First-principles data

F6Fr2MoRb (Fm-3m); r²SCAN+U; net magnetization 0.3 μB per atom
Br5Hg2Nb (I4mm); r²SCAN+rVV10; net magnetization 0.0 μB per atom
CdMn2O6Sn (R3); r²SCAN+U; net magnetization 0.8 μB per atom
NiO6Sr4 (R-3c); r²SCAN+U; net magnetization 0.0 μB per atom
Y2Sc3In4 (Pnma); r²SCAN; net magnetization 0.0 μB per atom
Ca2MnRh2 (Immm); r²SCAN; net magnetization 0.0 μB per atom
CsAgAmTe3 (Cmcm); r²SCAN+rVV10; net magnetization 0.0 μB per atom
C7H9CuNO7P2 (P-1); r²SCAN+rVV10; net magnetization 0.0 μB per atom